Si0.5Ge0.5(100)-(2×1), with one H on each dimer atom, reaction Ge-H* + SiHCl3 → Ge-SiHCl2* + HCl, 1.22 nm² cell, gas at 10 Pa
functional: transition-state theory on rev-vdW-DF2//r2SCAN+rVV10
remark: this method missed its lab check on sticking probabilities; an upper limit; one random arrangement of the alloy; other bonds change too; with estimated vibrations
common logarithm of the forward reaction rate coefficient (per second, from the adsorbed state) at 250 °C: -2.6

bond cleavage in isolated CoF(CO)3⁻ giving CoF(CO)2⁻ + CO
functional: ωB97M-V//ωB97X-D3(BJ)
remark: not checked against measurements; spin-contaminated
dissociation energy D_0: 0.75 eV

H-terminated Ge(100)-(2×1) (one H per dimer atom), N atom (in C2H6N; bonded to 2 C, and to Ge of the surface) of the adsorbed product of the step Ge-H* + SiMe3(NMe2) → Ge-NMe2* + SiHMe3, θ = 0.78 nm⁻²
functional: PBEsol ΔSCF on r2SCAN+rVV10 geometries
remark: not checked against measurements; the product may have lower forms
N 1s core-level shift (CLS) from the N site with 2 C and one Si as nearest neighbors in an isolated DMATMS molecule: -1.30 eV

monoclinic P21/c phase of Hf0.5Zr0.5O2 with 12.5% substitutional Mo on the cation sublattice, compensated by vacancies on 6.25% of the same sublattice, stress-free, Zr14Hf12Mo4O64 SQS supercell, one configuration
functional: r2SCAN
direction-averaged clamped-strain static permittivity: 20.7
smallest principal component of the clamped static dielectric tensor: 16.9
intermediate principal static dielectric constant (strain-clamped): 21.8
ε_max^S (static, largest principal value): 23.4

InGaZnO4 in P2/m, Ga on Zn's site next to a vacancy of O, with its cations ordered, on the O site with 2 Ga + 2 Zn neighbours at a mean 1.99 Å, net spin 1 μB at charge +2 and 0 μB at charge +1, in a metastable form at charge +2
functional: DD-r2SCAN + one-dimensional multiphonon theory with HSE06 coupling
remark: one charge is never the lowest (negative U); the pair isn't bound at some charges; near or past the s-wave limit, so it only shows fast capture; such values missed their lab check badly, and real capture can be far faster
σn (direct multiphonon, 300 K, q = +2): 3.7e-13 cm²

non-crystalline In–Ga–Zn oxide with [In]:[Ga]:[Zn] = 2:1:1, Ga atom (neighbours O at 1.81, 1.86 and 1.97 Å; H at 1.56 Å; nearest metal Zn at 2.87 Å; 1.56 Å from the defect) at an O vacancy holding two H (charge 0; as two H on metals; the missing O was bonded to 2 Ga and 1 Zn; nearest metals Ga at 1.9 Å, Zn at 1.9 Å, Ga at 2.2 Å, Ga at 2.8 Å and In at 3.6 Å)
functional: LAK on r2SCAN geometries
remark: such values missed their lab check; a learned potential made the glass; includes a lasting rearrangement of the glass
C_Q(⁷¹Ga): 31.9 MHz
η (EFG): 0.73

bare TiN(100), Mo atom (in Cl4Mo; bonded to 4 Cl, and to N of the surface) of the adsorbed product of the step MoCl5 → MoCl4* + Cl*, coverage 0.86 per nm²
functional: RPBE ΔSCF on r2SCAN+rVV10 geometries
remark: not checked against measurements; the product may have lower forms; about the mean of a spin-split line; less sure for a transition metal in a compound
vacuum-referenced Mo 3d5/2 binding-energy shift from Mo bonded to 6 C in gas-phase molybdenum hexacarbonyl (using the adsorbate-free surface's work function): -3.91 eV

reaction of Si(OH)3-NHSiH3 (SiN cluster model) with liquid water to break the Si-N bond, associative pathway in pure water, 3 extra explicit H2O
functional: r2SCAN-D4/SMD//B3LYP-D4
remark: this method missed its lab check; the change with temperature is unreliable; ωB97M-V's Si-N barriers are far below those from measured etch rates
log10 k (Eyring, per bond, k in s⁻¹, 80 °C, pure water): 0.5
log10 k (Eyring, per bond, k in s⁻¹, 160 °C, pure water): 1.1

gas-phase reaction MoCp2Cl2 → MoCp2Cl + Cl
functional: a collision-limit estimate on ωB97M(2)//PBE0-D3(BJ) with Lindemann falloff
remark: not checked against measurements
log10 of the upper limit to the rate constant in s⁻¹ at 300 °C in 100 Pa of N2: -9.3

wurtzite GaN doped with 33.3% La on the cation sites, (0001) thin film under +1% biaxial strain, one quasirandom Ga32La16N48 supercell
functional: r2SCAN
remark: not checked against measurements
kt^2: 2.8 %

amorphous SiBCN with 8% H (modelled as Si28B24N54C8H10), reaction Si-N + H2 → Si-H + H-N of one molecule with one Si-N bond, at one 1.75 Å bond picked as typical, with the attacked Si bonded to 4 N, and the leaving N to 1 B and 2 Si at angles of 109° and 129° to the bond, at the transition state
functional: r2SCAN+rVV10
remark: the glass is a bond-switching model; the attacked bond doesn't fully break
atoms-in-molecules (AIM) charge on the Si undergoing attack: 3.07 e
QTAIM charge of the leaving N atom: -2.08 e
atoms-in-molecules (AIM) net charge of the molecule's attacking hydrogen: -0.48 e
Bader charge of the transferred hydrogen: 0.36 e

anatase TiO2, (001) film clamped to the lattice of SrRuO3, space group P41212, the ideal anatase cell's axes a ≤ b
functional: LDA
remark: not checked against measurements
unit-cell dimension a: 3.864 angstrom
cell parameter along the b axis: 3.864 angstrom
c lattice parameter: 9.049 angstrom
volume per formula unit: 33.78 Å3

wurtzite ZnO in P6_3mc, Mg atom occupying a Zn lattice site paired with a Li atom occupying a Zn lattice site, charge -1, atom: Li with 4 O at 1.97 to 1.98 Å, part of the defect
functional: HSE06 ΔSCF on r2SCAN geometries
remark: such values missed their lab check, which had only other elements
Li 1s core-level shift with respect to Li_Zn in the -1 charge state: 0.01 eV

reaction Ir(C2H4)2(acac)(g) + 7 HCOOH(g) → Ir(s) + 16 CO(g) + 29/2 H2(g), acac: acetylacetonate
functional: r2SCAN+rVV10//rev-vdW-DF2
remark: this method missed its lab check, putting depositions too far uphill
ΔE_rxn (electronic): 21.73 eV
Gibbs free energy change at 200 °C for gaseous reactants and products each at 1 bar: 3.23 eV
Gibbs free energy change at 300 °C for gaseous reactants and products each at 1 bar: 0.15 eV
Gibbs free energy change at 400 °C for gaseous reactants and products each at 1 bar: -2.95 eV

bare Mo(110), reaction WF6 → WF5* + F*, 1.12 nm² cell
functional: rev-vdW-DF2//r2SCAN+rVV10
remark: not checked against measurements
ΔEr for forming the adsorbed products from the non-interacting reactants: -2.49 eV

the aqueous cleavage of the Si-C bond of Si(OH)3-CH(SiH3)2 (a cluster model of SiC or SiCO) by OH⁻, 3 further explicit waters, etchant at 1 mol/L, associative path
functional: ωB97M-V/SMD//B3LYP-D4
remark: this method missed its lab check
overall free-energy barrier ΔG‡ (25 °C, largest climb from the reactants or any earlier minimum): 75.1 kJ/mol
log10 k (Eyring, per bond, k in s⁻¹, 25 °C, 1 M etchant): -0.4
log10 k_Eyring (second order, per bond, k in L mol⁻¹ s⁻¹, dilute limit, 25 °C): 1.6

single Ru adatom on the Ru_0.75Pd_0.25 surface alloy on Ru(0001) (alloyed in the top layer only)
functional: transition-state theory on RPBE with r2SCAN+rVV10's prefactor
remark: not checked against measurements; the added element's arrangement is assumed
hopping rate per path in the easiest direction at 25 °C: 2.7e-11 s⁻¹
hopping rate per path in the easiest direction at 100 °C: 1.3e-06 s⁻¹
hopping rate per path in the easiest direction at 250 °C: 0.29 s⁻¹
hopping rate per path in the easiest direction at 400 °C: 270 s⁻¹

(Y, Sc)-codoped ZrO2 in the antipolar Pbca structure (6.25% and 6.25% cation substitution, respectively, with compensating vacancies at 3.12% of O sites), stress-free, Zr28Y2Sc2O62 SQS supercell, one configuration
functional: r2SCAN
remark: not checked against measurements
shortest pseudocubic lattice parameter: 5.084 angstrom
intermediate edge length of the pseudocubic cell: 5.125 angstrom
pseudocubic long-axis length: 5.253 angstrom

adsorbate-free Pt (111) facet, C atom (in C2H6N; bonded to 3 H and N; one of 2 alike) of the adsorbed product of the step SiMe3(NMe2) → SiMe3* + NMe2*, θ = 0.94 nm⁻²
functional: PBEsol ΔSCF on r2SCAN+rVV10 geometries
remark: not checked against measurements; the program warned about the relaxation's electronic state; the product may have lower forms
C 1s BE shift from C attached to 3 H and one N in TMSDMA vapor, after addition of the adsorbate-free substrate's work function: -0.56 eV

the gas-phase dissociation RuCpEt(CO) → RuEt(CO) + Cp
functional: r2SCAN-D4//ωB97X-D3(BJ)
remark: not checked against measurements
bond strength (BDE, 0 K): 3.98 eV

MgO in Fm-3m, Ni interstitial defect, uncharged
functional: PBEsol (partly with r2SCAN force constants) + T-matrix and Boltzmann transport
remark: the same calculation in r2SCAN missed its lab check; rough, as an atom is too loosely held to be harmonic
defect concentration for a 10% reduction in lattice thermal conductivity at 300 K: 9.7e+18 cm^-3
defect concentration for a 50% reduction in lattice thermal conductivity at 300 K: 1.2e+20 cm^-3

Mo(110)/m-HfO2(010)/Mo(110) (+5.6 O/nm²), Hf atom (bonded to 7 O at 2.08 to 2.27 Å; 3.1 Å into the monoclinic HfO2(010) from the electrode's outer plane) in a stack
functional: r2SCAN ΔSCF
remark: atoms' shifts narrowly missed their lab check; one small model of the interface; a final state screened by an electron from the metal, up to 1 eV under the poorly screened one; the oxide's binding energies are probably too high
Fermi-referenced Hf 4f binding energy of the solid minus the vacuum-referenced value for HfF4 gas: -8.32 eV

amorphous In-Ga-O with In:Ga = 3:1, In atom (bonded to 5 O; 3.85 Å from the defect) at an O vacancy holding one H (charge -1; as H on metal; the missing O was bonded to 4 In; nearest metals Ga at 1.6 Å, In at 2.2 Å, In at 2.3 Å, In at 2.6 Å and In at 3.7 Å)
functional: r2SCAN
remark: not checked against measurements; a learned potential made the glass; it may ionize in a larger cell; metals trap two of the electrons, and in HSE06 such forms are almost never as stable as charge +1; without the cell's charged background, about 0.2 eV higher per unit of positive charge; with the core hole its sign may differ
initial-state In 1s core-level binding energy shift relative to the In average in the defect-free film: 0.54 eV
change in the atom's initial-state In 1s binding energy on introducing the defect: 0.41 eV

gas-phase ion-pair formation e⁻ + GeCl2(OiPr) → GeCl(OiPr)⁺ + Cl⁻ + e⁻
functional: ωB97M-V//ωB97X-D3(BJ)
remark: not checked against measurements
thermochemical threshold at 0 K: 7.63 eV